Calculated properties

1. ordered W0.75Mo0.25S2 (space group No. 187), neutral Mo self-interstitial (Mo(i)), 48-atom cell, chemical potentials of the pure elements: optB88-vdW (remark: doubtful: it includes the strain energy of another functional's geometry) defect formation energy 3.39 eV
2. Ge11Si (space group No. 1), neutral Si-on-Ge antisite (Si(Ge)) (site 11 of 11), Si-rich limit, 24-atom supercell: PET-OMat-S (machine-learned potential) defect formation energy 0.07 eV
3. TaFeSb (space group I-4m2), neutral Sb vacancy, under -0.5% of biaxial strain in the (001) plane (on the ordered crystal's own axes), 24-atom cell, from the pure elements: MACE-MPA-0 (machine-learned potential) defect formation energy 3.95 eV
4. ZrSSe (space group No. 187), neutral Se-on-S antisite (Se(S)), 24-atom cell, chemical potentials of the pure elements: PET-OMat-S (machine-learned potential) (remark: doubtful: it includes the strain energy of another functional's geometry) defect formation energy 0.33 eV
5. CaAlAs (space group No. 156), neutral As vacancy (V(As)), 27-atom cell, chemical potentials of the pure elements: PET-OMAD-S (machine-learned potential) defect formation energy 2.26 eV
6. MgZnO2 (space group Cm), neutral Zn interstitial, 36-atom cell, from the pure elements: PET-OMat-S (machine-learned potential) defect formation energy 4.20 eV
7. Bi2Se3 (space group Pnma), neutral Bi-on-Se antisite (site 2 of 3), 40-atom cell, Bi-rich: r2SCAN+D4 (remark: doubtful: it includes the strain energy of another functional's geometry) defect formation energy 1.27 eV
8. Pt2Si3 (space group P63/mmc), neutral Pt interstitial, 30-atom cell, Pt-rich: GGA-PBEsol defect formation energy 0.86 eV
9. NbWMo2Se8 (space group No. 187), neutral Se vacancy (V(Se)) (site 3 of 4), 36-atom cell, chemical potentials of the pure elements: optB88-vdW (remark: doubtful: it includes the strain energy of another functional's geometry) defect formation energy 2.89 eV
10. CsSr2AsCl2 (space group P-6m2), neutral Sr-on-Cs antisite, 24-atom cell, from the pure elements: GGA-PBE (remark: doubtful: it includes the strain energy of another functional's geometry) defect formation energy 1.52 eV
11. ordered Hf0.5Zr0.5O2 (space group No. 7), neutral Hf self-interstitial (Hf(i)), 24-atom cell, chemical potentials of the pure elements: PW91 (remark: doubtful: it includes the strain energy of another functional's geometry) defect formation energy 5.02 eV
12. HfZrCN (space group No. 156), neutral N vacancy (V(N)), 36-atom cell, chemical potentials of the pure elements: r²SCAN defect formation energy 2.88 eV
13. C15 ZrMo2 (space group No. 227), neutral Zr vacancy (V(Zr)), Mo-rich limit, 24-atom supercell: GGA-PBEsol defect formation energy 5.29 eV
14. ordered W0.5Mo0.5Al5 (space group No. 149), neutral W-on-Al antisite (W(Al)) (site 3 of 5), 36-atom cell, chemical potentials of the pure elements: PET-OMAD-S (machine-learned potential) defect formation energy 1.04 eV
15. ScTiN2 (space group No. 166), neutral Sc vacancy (V(Sc)), 28-atom cell, chemical potentials of the pure elements: GGA-PBE (remark: doubtful: it includes the strain energy of another functional's geometry) defect formation energy 3.94 eV
16. Zr2Ti3N5 (space group C2/m), neutral N vacancy (next to 2 Ti and 4 Zr), 30-atom cell, from the pure elements: r²SCAN defect formation energy 3.45 eV
17. ordered GaTe0.5Se0.5 (space group No. 186), neutral Se-on-Te antisite (Se(Te)), 32-atom cell, chemical potentials of the pure elements: DFT-LDA (remark: doubtful: it includes the strain energy of another functional's geometry) defect formation energy -0.48 eV
18. SnSiGeO6 (space group P1), neutral O vacancy (site 6 of 6), 27-atom cell, from the pure elements: PBE+D3(BJ) (remark: doubtful: it includes the strain energy of another functional's geometry) defect formation energy 3.56 eV
19. ordered Ga0.5Al0.5N (space group No. 156), neutral Al self-interstitial (Al(i)), 36-atom cell, chemical potentials of the pure elements: AM05 (remark: doubtful: it includes the strain energy of another functional's geometry) defect formation energy 7.73 eV
20. Hf2TiN3 (space group No. 164), neutral Hf-on-Ti antisite (Hf(Ti)), 24-atom cell, chemical potentials of the pure elements: PET-MAD-S 1.6 (machine-learned potential) defect formation energy 0.23 eV
21. Ga4PAsSb2 (space group No. 156), neutral Ga-on-P antisite (Ga(P)), 32-atom cell, chemical potentials of the pure elements: MACE-MPA-0 (machine-learned potential) defect formation energy 1.02 eV
22. Ti5SnN6 (space group C2/m), neutral Sn-on-Ti antisite (site 2 of 3), 24-atom cell, from the pure elements: r²SCAN defect formation energy 6.94 eV
23. Si2CGe (space group P-4m2), neutral Si-on-C antisite, 32-atom cell, from the pure elements: GGA-PBEsol defect formation energy -0.48 eV
24. zinc-blende ZnSe (space group No. 216), neutral Se vacancy (V(Se)), Se-rich limit, 32-atom supercell: PET-OMat-S (machine-learned potential) defect formation energy 3.68 eV
25. ordered AlAs0.5Sb0.5 (space group No. 160), neutral Sb vacancy (V(Sb)), 28-atom cell, chemical potentials of the pure elements: revTPSS (remark: doubtful: it includes the strain energy of another functional's geometry) defect formation energy 3.17 eV
26. ScSb3Se4Te2 (space group No. 8), neutral Sb vacancy (V(Sb)) (site 2 of 3), 30-atom cell, chemical potentials of the pure elements: MACE-MPA-0+D3(BJ) (machine-learned potential) defect formation energy 1.28 eV
27. Ga6P5As (space group No. 8), neutral Ga vacancy (V(Ga)) (site 6 of 6), 36-atom cell, chemical potentials of the pure elements: r²SCAN (remark: doubtful: it includes the strain energy of another functional's geometry) defect formation energy 3.25 eV
28. LiCr3O8 (space group Pnnm), neutral O interstitial, 48-atom cell, from the pure elements: GGA-PBEsol (remark: not the ground state) defect formation energy 1.36 eV
29. TaCr2 (space group P63/mmc), neutral Ta vacancy, 36-atom cell, Ta-rich: PET-OMat-S (machine-learned potential) defect formation energy 4.58 eV
30. LiSbTe2 (space group No. 166), neutral Li vacancy (V(Li)), biaxially strained by -1% in the (0001) plane (ordered-cell indices), supercell of 28 atoms, chemical potentials of the pure elements: PET-MAD-S 1.6 (machine-learned potential) defect formation energy 1.55 eV
31. ZnN2H4Se (space group No. 4), neutral N-on-Se antisite (N(Se)), 32-atom cell, chemical potentials of the pure elements: GGA-PBEsol defect formation energy 3.49 eV
32. silicon ditelluride (SiTe2), neutral Te vacancy (V(Te)) in a sheet, Te-rich limit, 36-atom supercell: PET-MAD-S 1.6 (machine-learned potential) defect formation energy 0.14 eV